Task: estimate the r2SCAN+rVV10 result for C11H16ClNO2 (space group P-1).
Answer: n(N 2p) per atom summed over filled states 3.1, band center ε_2p − E_VBM of occupied N states -6.28 eV, n(Cl 3p) per atom summed over filled states 5.7 and band center ε_3p − E_VBM of occupied Cl states -0.29 eV

Q: What does r²SCAN give for Sc₁₁Zn₄Al₉ (space group Cmmm, no. 65)?
A: The n(Sc 3d) per atom summed over filled states is 2.0, the DOS-weighted average of E − E_F over occupied Sc 3d states is -1.66 eV, the n(Zn 3d) per atom summed over filled states is 9.9, the DOS-weighted average of E − E_F over occupied Zn 3d states is -7.62 eV, the n(Al 3p) per atom summed over filled states is 2.6 and the DOS-weighted average of E − E_F over occupied Al 3p states is -2.56 eV.

Task: estimate the r2SCAN+U result for GeVO(PO₄) (space group P-1, no. 2).
Answer: n(P 3p) per atom summed over filled states 1.0, band center ε_3p − E_VBM of occupied P states -7.10 eV, n(O 2p) per atom summed over filled states 5.0 and band center ε_2p − E_VBM of occupied O states -4.77 eV

Task: estimate the r2SCAN+rVV10 result for C₁₈H₁₄CuN₈O₈S₂ (space group P-1, no. 2).
Answer: n(Cu 3d) per atom summed over filled states 9.2, band center ε_3d − E_VBM of occupied Cu states -2.29 eV, n(C 2p) per atom summed over filled states 2.3, band center ε_2p − E_VBM of occupied C states -5.90 eV, n(O 2p) per atom summed over filled states 4.7 and band center ε_2p − E_VBM of occupied O states -3.63 eV